r²SCAN+rVV10 run on orthorhombic Ti₅As₂ (Pnma) (remark: the magnetic order is undecided) finished: magnetization M = 0.14 Bohr magnetons per atom
r²SCAN+rVV10 run on monoclinic SiTe₂ (P2₁/c) finished: density ρ = 4.66 g/cc, E_coh = 3.35 eV per atom; vs experiment: SiTe2 (CdI2 type, P-3m1): density = 4.39 g/cm³ (pycnometry)
r2SCAN run on hexagonal Fe₁₂Mo₂Ti₃Zr (P6̄2m) finished: maximum local magnetic moment = 2.64 μB, μ0M = 1.24 T, magnitude of the spin polarisation of the Fermi-level density of states = 21 %, energy gain of the FM state over the most stable alternative spin configuration = 42 meV per magnetic atom
r²SCAN+rVV10 run on triclinic Y₂SbO₅ (P1̄) finished: formation energy from the elements = -3.06 eV per atom
r²SCAN+rVV10 run on orthorhombic CoMo₃P₄ (Pnnm) finished: V/N = 14.1 A^3/atom
r2SCAN run on tetragonal TiSrC (P4/nmm) (remark: the magnetic order is undecided) finished: maximum local magnetic moment = 0.06 μB, μ0M = 0.02 T, magnitude of the spin polarisation of the Fermi-level density of states = 10 %
r²SCANh run on rhombohedral Y₃PrH₆ (R3̄m) (remark: the crystal is unstable) finished: decomposition energy per H₂ released = 2.29 eV per molecule
r2SCAN run on monoclinic Y₄Si₇ (C2), no spin finished: V/N = 19.7 A^3/atom
r²SCAN+rVV10 run on Ga2GeTe4 (P1) finished: density ρ = 5.70 g/cc, energy relative to competing phases = 15 meV/atom, E_coh = 3.16 eV per atom
r²SCAN+U+rVV10 run on triclinic NbMnP₂O₆ (P1) finished: calculated E_gap = 0.00 eV
r2SCAN run on monoclinic Al₂CrMoGe₂ (C2) finished: density ρ = 6.56 g/cc, energy relative to competing phases = 34 meV/atom, E_coh = 4.19 eV per atom, N(EF) = 0.21 per eV per atom
r²SCAN+rVV10 run on triclinic Au₃SeF (P1̄) finished: formation energy from the elements = -0.44 eV per atom
r2SCAN run on hexagonal Mn₅Si₃C (P6₃/mcm) finished: G = 104 GPa, modulus of elasticity in tension = 257 GPa
r2SCAN run on FeIr (Pm-3m) finished: maximum local magnetic moment = 3.35 μB, μ0M = 0.00 T, magnitude of the spin polarisation of the Fermi-level density of states = 0.00 %, energy gain of the FM state over the most stable alternative spin configuration = -138 meV per magnetic atom
r2SCAN run on triclinic SnAg₂SrO₄ (P1̄) finished: calculated lowest direct bandgap = 1.66 eV
r2SCAN run on tetragonal Ir₂CoMn (P4/mmm) finished: formation energy from the elements = -0.16 eV per atom